With DD-PBE0, we obtain for N on O's site in amorphous InGaZnO4 of low density (4.75 g/cm³) (mean over sites) (remark: a learned potential made the glass; not checked against measurements, and a related check on crystals missed; a single hole may be bound too weakly) a transition level below conduction band (+1/0) of 1.93 eV, a transition level below conduction band (0/-1) of 1.28 eV, a transition level above valence band (+1/0) of 2.22 eV and a transition level above valence band (0/-1) of 2.87 eV.